Simulation summary

Sn2ZrO4 (space group P42/mbc) was studied in PBEsol, where its me* equals 0.45 m_e. Within PBEsol, CsGaTe2 (space group Ama2) (+2.25% shear strain between [100] and [001]) is found to have a me* of 0.67 m_e. Within r²SCAN+D3(BJ), monoclinic GeH3BCl5PSi (space group P2_1/m, #11) (at 1 GPa) is found to have a me* of 1.79 m_e. monoclinic C6H3Cl3 (space group C2/c, #15) (at 1 GPa) was studied in HSE06+D3, where its me* equals 3.35 m_e.